According to r²SCAN+rVV10 on rev-vdW-DF2 geometries, an ordered monolayer of the amine C18H39N (R-NH2 → RNH2*, R = octadecyl) on unpassivated (110) face of rutile-structured SnO₂ (surface density 4.66 molecules per nm², 2 in each cell) (remark: this kind of calculation missed its lab check; sensitive to the slab's thickness; such changes were mostly too negative; not every molecule is bonded to the surface) has a surface-dipole contribution to the work function change on coating (vacuum-level step, no band bending) of -2.26 eV.
According to r²SCAN+rVV10 on rev-vdW-DF2 geometries, an ordered monolayer of the thiol C18H38S (R-SH → RS* + ½ H2, R = octadecyl) on adsorbate-free Al(111) surface (surface density 3.63 molecules per nm², 1 in each cell) (remark: this kind of calculation missed its lab check; such changes were mostly too negative; a thicker slab binds a little more weakly) has a ΔΦ of -0.94 eV.
According to r²SCAN+rVV10 on rev-vdW-DF2 geometries, an ordered monolayer of the amine C6H7N (R-NH2 → RNH2*, R = phenyl) on adsorbate-free Ir(111) surface (surface density 3.93 molecules per nm², 2 in each cell) (remark: this kind of calculation missed its lab check; such changes were mostly too negative) has a ΔΦ of -2.69 eV.
At the optB88-vdW on rev-vdW-DF2 geometries level, an ordered monolayer of the carboxylic acid C12H24O3 (R-COOH → RCOO* + H*, R = 11-hydroxyundecyl, H* on a surface anion) on bare wurtzite ZnO(10-10) (4.47 molecules per nm², 3 per cell) (remark: this kind of calculation missed its lab check; such changes were mostly too negative) shows a surface-dipole contribution to the work function change on coating (vacuum-level step, no band bending) of -0.88 eV.
At the optB88-vdW on rev-vdW-DF2 geometries level, an ordered monolayer of the carboxylic acid C3H6O2 (R-COOH → RCOO* + H*, R = ethyl, H* on a surface anion) on unpassivated (110) face of rutile-structured TiO₂ (surface density 3.49 molecules per nm², 2 in each cell) (remark: this kind of calculation missed its lab check; sensitive to the slab's thickness; such changes were mostly too negative; protons moved, so the layer isn't quite the equation's product) shows a surface-dipole contribution to the work function change on coating (vacuum-level step, no band bending) of -1.89 eV.
According to r²SCAN+rVV10 on rev-vdW-DF2 geometries, an ordered monolayer of the alcohol C18H38O (R-OH → RO* + ½ H2, R = octadecyl) on adsorbate-free Ta(110) surface (surface density 3.72 molecules per nm², 2 in each cell) (remark: this kind of calculation missed its lab check; such changes were mostly too negative) has a ΔΦ of -2.27 eV.
According to BEEF-vdW on rev-vdW-DF2 geometries, an ordered monolayer of the thiol C12H23F3S (R-SH → RS* + H*, R = 12,12,12-trifluorododecyl, H* on a surface anion) on clean GaN(101̄0) surface (surface density 4.06 molecules per nm², 2 in each cell) (remark: this kind of calculation missed its lab check; such changes were mostly too negative) has a surface-dipole contribution to the work function change on coating (vacuum-level step, no band bending) of 0.87 eV.
At the optB88-vdW on rev-vdW-DF2 geometries level, an ordered monolayer of the carboxylic acid C13H26O2 (R-COOH → RCOO* + ½ H2, R = dodecyl) on adsorbate-free Ni(111) surface (surface density 4.81 molecules per nm², 1 in each cell) (remark: this kind of calculation missed its lab check; such changes were mostly too negative; noisy by about 0.05 eV) shows a ΔΦ of -1.49 eV.